trigonal BaNa4O3 (space group P3m1, no. 156) by GGA-PBEsol => magnetic moment 0.00 μB per atom
rhombohedral KCsSi2H6 (space group R-3m, no. 166) by GGA-PBE => magnetic moment 0.00 μB per atom
trigonal RhTeI (space group P-3m1, no. 164) by r2SCAN+rVV10 => magnetic moment 0.00 μB per atom
Zr2Bi2H (space group P-4m2) by r2SCAN+rVV10 => magnetic moment 0.00 μB per atom
tetragonal CaKSb (space group P4/nmm, no. 129) by r2SCAN+rVV10 => magnetic moment 0.00 μB per atom
tetragonal ScSrGe (space group I4/mmm, no. 139) by GGA-PBE => magnetic moment 0.00 μB per atom
tetragonal AlZn2Zr (space group P4/mmm, no. 123) by r²SCAN => magnetic moment 0.00 μB per atom
cubic Rh3TiH (space group Pm-3m, no. 221) by r2SCAN+rVV10 => magnetic moment 0.00 μB per atom
InSbO4 (space group P21/c) by r2SCAN+rVV10 => magnetic moment 0.00 μB per atom
orthorhombic PbPd4GeAs2 (space group Imm2, no. 44) by r2SCAN+rVV10 => magnetic moment 0.00 μB per atom
orthorhombic PdSr2BaO5 (space group Immm, no. 71) by r²SCAN => magnetic moment 0.00 μB per atom
aluminate sodalite Al6Cd4O12S by r²SCAN => magnetic moment 0.00 μB per atom
tetragonal ScBi2O4Br (space group P4/mmm, no. 123) by r²SCAN => magnetic moment 0.00 μB per atom
tetragonal InNi2Sc2 (space group P4/mbm, no. 127) by r²SCAN => magnetic moment 0.00 μB per atom
calcite-type indium orthoborate (space group R-3c, no. 167) by r²SCAN => magnetic moment 0.00 μB per atom
cubic Na3KO2 (space group Pn-3m, no. 224) by r²SCAN => magnetic moment 0.00 μB per atom